Simulation summary

At the HSE06 + transition-state theory with r²SCAN prefactors level, O-vacancy defect in an a-In-Ga-O film composition of In:Ga = 1:5 (atomic) (model 5 (180 atoms/cell)) (remark: a learned potential made the glass; not checked against measurements) shows an Ea from an Arrhenius fit of the defect diffusivity over 100–400 °C, charge state +2 of 1.47 eV and a log₁₀(D₀ / cm² s⁻¹) for charge state +2, 100–400 °C of -1.2. According to HSE06 (relaxed in HSE06) + transition-state theory with r²SCAN prefactors, hydrogen interstitial defect in a-In-Zn-O, In/Zn = 5/1 (model 2 (174 atoms/cell)) (remark: a learned potential made the glass; the activation energy is too high, to judge by measurements) has an Ea from an Arrhenius fit of the defect diffusivity over 100–400 °C, charge state +1 of 1.05 eV and a log₁₀(D₀ / cm² s⁻¹) for charge state +1, 100–400 °C of -1.4. According to DD-PBE0 + transition-state theory with r²SCAN prefactors, interstitial H in amorphous In-Ga-Zn oxide (In:Ga:Zn = 1:3:2) (168-atom sample no. 8) (remark: a learned potential made the glass; the activation energy is too high, to judge by measurements) has an Ea from an Arrhenius fit of the defect diffusivity over 100–400 °C, charge state +1 of 1.16 eV and a log₁₀(D₀ / cm² s⁻¹) for charge state +1, 100–400 °C of -1.6. At the r²SCAN + transition-state theory level, O-vacancy defect in an a-In-Ga-O film composition of In:Ga = 3:1 (atomic) (model 1 (180 atoms/cell)) (remark: a learned potential made the glass; not checked against measurements) shows an Ea from an Arrhenius fit of the defect diffusivity over 100–400 °C, charge state +2 of 1.38 eV and a log₁₀(D₀ / cm² s⁻¹) for charge state +2, 100–400 °C of -0.9. At the HSE06 (relaxed in HSE06) + transition-state theory with r²SCAN prefactors level, interstitial H in amorphous In-Ga oxide (In:Ga = 1:1) (180-atom sample no. 8) (remark: a learned potential made the glass; the activation energy is too high, to judge by measurements) shows an Ea from an Arrhenius fit of the defect diffusivity over 100–400 °C, charge state +1 of 1.53 eV and a log₁₀(D₀ / cm² s⁻¹) for charge state +1, 100–400 °C of -0.6. At the HISS + transition-state theory with r²SCAN prefactors level, O-vacancy defect in an a-In-Zn-O film composition of In:Zn = 1:3 (atomic) (model 1 (153 atoms/cell)) (remark: a learned potential made the glass; not checked against measurements) shows an Ea from an Arrhenius fit of the defect diffusivity over 100–400 °C, charge state +2 of 1.04 eV and a log₁₀(D₀ / cm² s⁻¹) for charge state +2, 100–400 °C of -0.8. At the r²SCAN + transition-state theory level, hydrogen interstitial defect in amorphous In-Ga-Zn oxide of metal composition In:Ga:Zn = 1:1:4 (model 3 (156 atoms/cell)) (remark: a learned potential made the glass; the activation energy is too high, to judge by measurements) shows an Ea from an Arrhenius fit of the defect diffusivity over 100–400 °C, charge state +1 of 1.08 eV and a log₁₀(D₀ / cm² s⁻¹) for charge state +1, 100–400 °C of -2.0. At the HSE06 (relaxed in HSE06) + transition-state theory with r²SCAN prefactors level, O-vacancy defect in an a-In-Zn-O film composition of In:Zn = 1:5 (atomic) (averaged over samples) (remark: a learned potential made the glass; not checked against measurements) shows an Ea from an Arrhenius fit of the defect diffusivity over 100–400 °C, charge state +2 of 1.29 eV. At the HSE06 (relaxed in HSE06) + transition-state theory with r²SCAN prefactors level, oxygen vacancy in amorphous In–Ga–Zn–O (In:Ga:Zn = 3:1:1) (model 6 (168 atoms/cell)) (remark: a learned potential made the glass; not checked against measurements) shows an Ea from an Arrhenius fit of the defect diffusivity over 100–400 °C, charge state +2 of 1.82 eV and a log₁₀(D₀ / cm² s⁻¹) for charge state +2, 100–400 °C of 1.0. At the HSE06 (relaxed in HSE06) + transition-state theory with r²SCAN prefactors level, hydrogen interstitial defect in amorphous In-Ga-Zn oxide of metal composition In:Ga:Zn = 10:1:1 (model 5 (177 atoms/cell)) (remark: a learned potential made the glass; the activation energy is too high, to judge by measurements) shows an Ea from an Arrhenius fit of the defect diffusivity over 100–400 °C, charge state +1 of 1.33 eV and a log₁₀(D₀ / cm² s⁻¹) for charge state +1, 100–400 °C of -1.2. According to HSE06 + transition-state theory with r²SCAN prefactors, V_O in a-InGaZnO4 (cooling rate 3 K/ps) (averaged over samples) (remark: a learned potential made the glass; not checked against measurements) has an Ea from an Arrhenius fit of the defect diffusivity over 100–400 °C, charge state +2 of 1.59 eV. According to r²SCAN + transition-state theory, hydrogen interstitial defect in amorphous In-Ga-Zn oxide of metal composition In:Ga:Zn = 2:1:1 (model 1 (171 atoms/cell)) (remark: a learned potential made the glass; the activation energy is too high, to judge by measurements) has an Ea from an Arrhenius fit of the defect diffusivity over 100–400 °C, charge state +1 of 1.03 eV and a log₁₀(D₀ / cm² s⁻¹) for charge state +1, 100–400 °C of -1.3. According to r²SCAN + transition-state theory, hydrogen interstitial defect in a-Ga-Zn-O, Ga/Zn = 1/2 (model 6 (156 atoms/cell)) (remark: a learned potential made the glass; the activation energy is too high, to judge by measurements; a lower path may be missing) has an Ea from an Arrhenius fit of the defect diffusivity over 100–400 °C, charge state +1 of 1.17 eV and a log₁₀(D₀ / cm² s⁻¹) for charge state +1, 100–400 °C of -0.5. According to HISS + transition-state theory with r²SCAN prefactors, oxygen vacancy in amorphous In–Ga–Zn–O (In:Ga:Zn = 5:1:3) (model 6 (168 atoms/cell)) (remark: a learned potential made the glass; not checked against measurements) has an Ea from an Arrhenius fit of the defect diffusivity over 100–400 °C, charge state +2 of 1.56 eV and a log₁₀(D₀ / cm² s⁻¹) for charge state +2, 100–400 °C of 0.4. According to HISS + transition-state theory with r²SCAN prefactors, an O vacancy in amorphous In-Ga-Zn oxide (In:Ga:Zn = 3:1:2) (168-atom sample no. 3) (remark: a learned potential made the glass; not checked against measurements; the highest saddle's energy is only estimated; corrected for the glass's own relaxation) has an Ea from an Arrhenius fit of the defect diffusivity over 100–400 °C, charge state +2 of 1.66 eV and a log₁₀(D₀ / cm² s⁻¹) for charge state +2, 100–400 °C of -0.7. At the r²SCAN + transition-state theory level, hydrogen interstitial defect in amorphous In-Ga-Zn oxide of metal composition In:Ga:Zn = 3:2:1 (model 3 (174 atoms/cell)) (remark: a learned potential made the glass; the activation energy is too high, to judge by measurements) shows an Ea from an Arrhenius fit of the defect diffusivity over 100–400 °C, charge state +1 of 1.40 eV and a log₁₀(D₀ / cm² s⁻¹) for charge state +1, 100–400 °C of 0.1. According to HSE06 + transition-state theory with r²SCAN prefactors, O-vacancy defect in an a-In-Ga-O film composition of In:Ga = 1:2 (atomic) (averaged over samples) (remark: a learned potential made the glass; not checked against measurements) has an Ea from an Arrhenius fit of the defect diffusivity over 100–400 °C, charge state +2 of 1.47 eV. According to DD-PBE0 + transition-state theory with r²SCAN prefactors, H interstitial defect in amorphous Ga2O3 (model 7 (180 atoms/cell)) (remark: a learned potential made the glass; the activation energy is too high, to judge by measurements) has an Ea from an Arrhenius fit of the defect diffusivity over 100–400 °C, charge state +1 of 1.24 eV and a log₁₀(D₀ / cm² s⁻¹) for charge state +1, 100–400 °C of -1.7. According to DD-PBE0 + transition-state theory with r²SCAN prefactors, hydrogen interstitial defect in amorphous In-Ga-Zn oxide of metal composition In:Ga:Zn = 1:1:2 (model 7 (162 atoms/cell)) (remark: a learned potential made the glass; the activation energy is too high, to judge by measurements; corrected for the glass's own relaxation) has an Ea from an Arrhenius fit of the defect diffusivity over 100–400 °C, charge state +1 of 1.27 eV and a log₁₀(D₀ / cm² s⁻¹) for charge state +1, 100–400 °C of -1.0. At the HISS + transition-state theory with r²SCAN prefactors level, hydrogen interstitial defect in amorphous In-Ga-Zn oxide of metal composition In:Ga:Zn = 2:2:1 (averaged over samples) (remark: a learned potential made the glass; the activation energy is too high, to judge by measurements) shows an Ea from an Arrhenius fit of the defect diffusivity over 100–400 °C, charge state +1 of 1.40 eV. According to HSE06 + transition-state theory with r²SCAN prefactors, oxygen vacancy in amorphous In–Ga–Zn–O (In:Ga:Zn = 5:1:6) (model 6 (162 atoms/cell)) (remark: a learned potential made the glass; not checked against measurements) has an Ea from an Arrhenius fit of the defect diffusivity over 100–400 °C, charge state +2 of 0.85 eV and a log₁₀(D₀ / cm² s⁻¹) for charge state +2, 100–400 °C of -1.8. At the HSE06 + transition-state theory with r²SCAN prefactors level, H interstitial defect in amorphous In2O3 (model 2 (180 atoms/cell)) (remark: a learned potential made the glass; the activation energy is too high, to judge by measurements) shows an Ea from an Arrhenius fit of the defect diffusivity over 100–400 °C, charge state +1 of 1.19 eV and a log₁₀(D₀ / cm² s⁻¹) for charge state +1, 100–400 °C of -1.6. At the r²SCAN + transition-state theory level, hydrogen interstitial defect in amorphous In-Ga-Zn oxide of metal composition In:Ga:Zn = 2:3:1 (model 8 (174 atoms/cell)) (remark: a learned potential made the glass; the activation energy is too high, to judge by measurements) shows an Ea from an Arrhenius fit of the defect diffusivity over 100–400 °C, charge state +1 of 1.17 eV and a log₁₀(D₀ / cm² s⁻¹) for charge state +1, 100–400 °C of -1.9. According to HISS + transition-state theory with r²SCAN prefactors, an O vacancy in amorphous Ga-Zn oxide (Ga:Zn = 2:1) (168-atom sample no. 3) (remark: a learned potential made the glass; not checked against measurements) has an Ea from an Arrhenius fit of the defect diffusivity over 100–400 °C, charge state +2 of 1.89 eV and a log₁₀(D₀ / cm² s⁻¹) for charge state +2, 100–400 °C of -0.7.